Relaxed structures from a DFT study of an α-In2Se3-type monolayer of In2S3; at -2% biaxial strain

They can include metastable forms, forms that only their symmetry keeps from distorting, and reference structures, such as a clean host or a free molecule. Many lattices were held, and may come from another functional.

A free-standing sheet (2 In and 3 S atoms), relaxed in r2SCAN+rVV10:
5
Lattice="3.2842 -1.8961 0 3.2842 1.8961 0 0 0 21" pbc="T T F"
S 5.312 -0.036 7.456
In 0.929 -0.06 8.683
S 2.816 0.144 10.5
In 5.333 -0.016 12.317
S 0.935 -0.032 13.544

A free-standing sheet (2 In and 3 S atoms), relaxed in r2SCAN:
5
Lattice="3.3004 -1.9055 0 3.3004 1.9055 0 0 0 21" pbc="T T F"
S 5.348 -0.034 7.455
In 0.943 -0.063 8.672
S 2.802 0.161 10.5
In 5.366 -0.023 12.328
S 0.943 -0.042 13.545

A free-standing sheet (2 In and 3 S atoms), relaxed in r2SCAN while held at one point of the path of reversal:
5
Lattice="3.3004 -1.9055 0 3.3004 1.9055 0 0 0 21" pbc="T T F"
S 5.342 -0.05 7.458
In 0.947 -0.085 8.679
S 2.857 0.229 10.503
In 5.332 -0.037 12.334
S 0.923 -0.056 13.549

A free-standing sheet (2 In and 3 S atoms), relaxed in PBEsol:
5
Lattice="3.2766 -1.8918 0 3.2766 1.8918 0 0 0 21" pbc="T T F"
S 5.299 -0.039 7.464
In 0.925 -0.064 8.697
S 2.808 0.144 10.5
In 5.323 -0.012 12.303
S 0.936 -0.029 13.536

A free-standing sheet (2 In and 3 S atoms), relaxed in PBEsol while held at one point of the path of reversal:
5
Lattice="3.2766 -1.8918 0 3.2766 1.8918 0 0 0 21" pbc="T T F"
S 5.291 -0.057 7.469
In 0.928 -0.084 8.704
S 2.872 0.212 10.505
In 5.285 -0.028 12.308
S 0.914 -0.043 13.537

A free-standing sheet (2 In and 3 S atoms), relaxed in LDA:
5
Lattice="3.2465 -1.8744 0 3.2465 1.8744 0 0 0 21" pbc="T T F"
S 5.245 -0.038 7.485
In 0.912 -0.06 8.716
S 2.799 0.133 10.5
In 5.269 -0.01 12.284
S 0.924 -0.025 13.515

A free-standing sheet (2 In and 3 S atoms), relaxed in LDA while held at one point of the path of reversal:
5
Lattice="3.2465 -1.8744 0 3.2465 1.8744 0 0 0 21" pbc="T T F"
S 5.237 -0.055 7.49
In 0.916 -0.079 8.723
S 2.866 0.201 10.505
In 5.23 -0.027 12.288
S 0.901 -0.04 13.517
